Within DFT (r2SCAN), the (11-20) surface of CoAl6Si2 (P-62m) (no spin) is found to have a specific surface energy of 1.25 J/m².
Within DFT (PBEsol), orthorhombic Sr₆Ge₃N₄ (Ccce) is found to have a theoretical Eg of 0.00 eV.
Within DFT (r2SCAN), trigonal iron ruthenium telluride Fe₂RuTe₆ (P-31m) (temperature: 300) is found to have a c-axis phonon thermal conductivity κph at T = 300 K (Boltzmann transport equation, r²SCAN meta-GGA) of 11.86 W/m-K and a lattice thermal conductivity enhancement on isotopic purification at 300 K (r2SCAN) of 7.4 %.
Within DFT (r2SCAN), CaLuCuZn3As4 (P3m1) is found to have a total magnetic moment per atom of 0.00 Bohr magnetons per atom.